DFT results

| Compound | Symmetry | Case | Method | Calculated E_gap [eV] | experimental value |
|---|---|---|---|---|---|
| Al₂LuLaO₆ | R32 | - | PBE | 4.8 | - |
| Ir₂FeMoB₂ | Pmn2₁ | -2% biaxial strain in the (010) plane | PBEsol | 0.0 | - |
| Li₂HOCl | Pnma | -1.2% biaxial strain in the (001) plane | HSE06@PBE | 7.0 | - |
| InTaPBr | - | 2D form, on the lattice of TaInPI | PBE | 0.0 | - |
| rock-salt SnSe | Fm-3m | -0.75% uniaxial strain along [001] | PBE | 0.0 | unstrained SnSe (Pnma): band gap 0.9 eV (indirect) |
| Sn2SiGeO8 | Pmmm | +1% biaxial strain in the (001) plane | TASK | 2.4 | - |
| Ga₄ZnMgO₈ | F4̄3m | on the lattice of MgZnAl4O8 | PBE | 3.6 | unstrained Zn0.5Mg0.5Ga2O4 (alloy, spinel, Fd-3m): optical gap 4.75 eV (single crystal, pseudo-direct, optical absorption) |
| AlGa₂InP₄ | R3m | - | PBE0+D3(BJ) | 2.5 | - |
| GaInSe₂ | - | 2D form, +4.8% biaxial strain in its plane | PBEsol | 0.8 | - |
| TaCoAl | Cmmm | at 3 GPa | PBE | 0.0 | - |
| Sb2OTe2 | P4/nmm | - | MS2 | 0.0 | - |
| In₃ScN₄ | P3m1 | - | r2SCAN | 0.9 | - |